Simulation summary

GaBi$_{2}$AsTe$_{6}$ in R3, #146, temperature: 900, bands: hse06, carriers: holes, doping: 19 / AMSET without the carriers' screening of phonons (r2SCAN's bands fitted to HSE06's, with spin-orbit coupling) / inverse hole lifetime due to polar phonons in the impurity-free crystal at 900 K: 138.2 per ps / AMSET-predicted Seebeck coefficient α at n$_{h}$ = 10¹⁹ cm⁻³ and T = 900 K: 150 uV/K